DFT results

crystal; system; theory; ⟨r(Ge–O_carboxyl)⟩ [Å]; mean Ge–O(hydroxido) bond length [Å]; mean Ge–O(H2O) bond length [Å]; number of solute–outer water hydrogen bonds with the solute as donor; number of HOH···solute hydrogen bonds from the outer waters
[Ge(C3H2O4)2(OH)(H2O)]⁻ in aqueous solution; "octahedral, singlet, ligand bound by 4 carboxyl O; ligand, in any protonation state: malonate"; B3LYP-D4/C-PCM with 12 explicit outer waters; 1.912; 1.818; 1.947; 3; 8